Simulation summary

According to vdW-DF3-opt2, InZn₂AgSe₄ (I4̄2m, tetragonal) has a mean electron effective mass of 0.04 m_e.
According to r2SCAN meta-GGA, Ga₆Ag₂SrBa (Amm2, orthorhombic) has a density of states within about 0.4 eV of the Fermi level of 0.360 states/eV per atom, a highest zone-centre vibration of the computed cell of 203.9 cm⁻¹ and an energy of mixing from BaAgGa3 and SrAgGa3 in the I4mm structure of 0.672 meV/atom.
According to DFT (PBEsol), Ti2FeIr2CuGa2 (P-4m2) has a formation energy of -0.58 eV/atom.
According to rVV10, GaInSTe (P3̄m1, trigonal) (ε_biax = -1.5% in the (0001) plane) has a volume of 28.8 Å³/atom.